First-principles data

compound & symmetry & case & theory & remark & result & experiment \\
\hline
FeCN$_{2}$ & R$\bar{3}$m & in the unit cell of MnCN$_{2}$ & DFT (r2SCAN) & - & largest local magnetic moment (spin contribution) 3.567 Bohr magnetons & - \\
Ni$_{2}$Nb & Cmcm & biaxially strained by -0.8% in the (001) plane & DFT (r2SCAN) & - & N(E) within ~0.2 eV of E$_{F}$ 0.513 states/eV per atom; strain energy 2.103 meV per atom; half-trace of the in-plane stress tensor (compression negative) -3.308 GPa & - \\
Al$_{2}$SiO$_{5}$ & Cmcm & in the unit cell of Al$_{2}$TiO$_{5}$ & HSE06+BSE & - & n$_{BSE}$(589 nm) 1.831 & unstrained Al2SiO5 (sillimanite, Pnma): refractive index = 1.666 (at 589 nm, mean over optical directions) \\
GeSi$_{3}$ & C2/m & in the unit cell of SnSi$_{3}$ & DFT (r2SCAN) & - & calculated energy band gap 0.88 eV & - \\
In$_{2}$SeS & Cm & +2% uniaxial deformation along [010] & r2SCAN+D3(BJ) & - & mean atomic volume 25.4 Å³/atom & - \\
Na$_{2}$CsGd$_{3}$S$_{6}$ & C2/m & - & DFT (PBEsol) & - & average Cs-site bond length (6 nearest neighbors) 3.214 Å & - \\
Sn$_{4}$HgSe$_{5}$ & I4/m & - & PET-MAD-S 1.6 (machine-learned potential) & - & mean atomic volume 26.5 Å³/atom & - \\
AlGa$_{2}$NAs$_{2}$ & Cm & - & hybrid DFT (HSE06) & doubtful & calculated E$_{g}$^dir 0.334 eV & - \\